When Ga substituting for Si neighboring B substituting for C in 4H-SiC (4H polytype, charge -1, spin 1/2, on the hexagonal site of Si and the quasi-cubic site of C, about Cs symmetry, nucleus: Ga with 3 C at 1.98 Å and 1 B at 2.12 Å, part of the defect, 2.12 Å from the atom with the most spin) is calculated with PBEsol on HSE06 geometries (remark: the isotropic part lacks core polarization), the isotropic ⁶⁹Ga hyperfine coupling a is 81.7 MHz and the axial ⁶⁹Ga hyperfine coupling b (A∥ = a + 2b) is 68.4 MHz.

We ran HSE06 ΔSCF on r2SCAN+rVV10 geometries on a Sn atom (in C6H18N3Sn; bonded to 3 N, and to 3 O of the surface) of the adsorbed product of the step O-H* + Sn(NMe2)4 → O-Sn(NMe2)3* + HNMe2 on HfO2(-111) (monoclinic, hydroxylated, 2.3 terminal OH + 2.3 bridging OH + 2.3 H2O per nm²) (coverage = 0.76/nm2) (remark: not checked against measurements; the product may have lower forms) and found that its core-level Sn 3d5/2 binding-energy shift (relative to Sn bonded to 4 N in gaseous Sn(NMe2)4) is -0.37 eV.

When the band of the umbrella of SiH3 bonded to Si (one mode per cell) at the reacting site after the step SiH3CH3(g) → SiH3* + CH3* (at the two atoms of one dimer (bare Si and bare Si)) on otherwise H-covered Si(001)-2×1 (2.4 nm² cell) is calculated with r2SCAN+rVV10 (remark: the product may have lower forms), the harmonic wavenumber is 859 cm-1 and the harmonic wavenumber with D in place of H is 641 cm-1.

We ran r2SCAN ΔSCF on r2SCAN+rVV10 geometries on a surface Si atom (bonded to 3 O, and to N of the adsorbate; 1.8 Å below the adsorbate-free surface's top heavy atom) beside reacted ZrCp(NMe2)3 (split into C9H17FN2Zr (with F from the slab, with no bond to the surface) and C2H6N (on Si)) on α-cristobalite SiO2(101) with 4.9 F per nm² (coverage 0.61 per nm²) (remark: its lab check passed, but had no case like this; other products may be lower) and found that its core-level Si 2p3/2 binding energy (from the vacuum level of the adsorbate-free surface, calibrated to one measured line) is 108.78 eV, its core-level Si 2p3/2 binding-energy shift (relative to the substrate's own line) is -1.00 eV, its initial-state part of the Si 2p3/2 shift (relative to the substrate's own line) is -0.73 eV and its final-state (screening) part of the Si 2p3/2 shift (relative to the substrate's own line) is -0.27 eV.